- Co4Pt (Immm, No. 71): vdW-DF-cx (remark: doubtful: it includes the strain energy of another functional's geometry) ΔE_f 0.0 eV atom⁻¹
- La2SbSe (R-3m): r2SCAN ab-plane ρ × λ 24.19 10⁻¹⁶ Ω m², c-axis resistivity–mean free path product 19.67 10⁻¹⁶ Ω m²
- NiCuPb2 (P-3m1, No. 164): GAM DOS within ~0.2 eV of E_F 0.646 states/eV per atom, avg. Fermi velocity v_F 6.440 10⁵ m/s
- Bi2CrAlO6 (R3, No. 146): PBEsol+DMFT largest lasting magnetic moment of any d shell in the paramagnetic regime 2.905 μ_B, largest instantaneous d-electron local moment 3.042 μ_B